ordered SnS1.5Se0.5 (P3m1), +1.5% equibiaxial strain in (0001), other strain components zero by PBE+D3(BJ) -> mean NN distance 2.631 Å, smallest first-neighbour distance of selenium 2.707 Å, longest Se–neighbour distance in the first coordination sphere 2.710 Å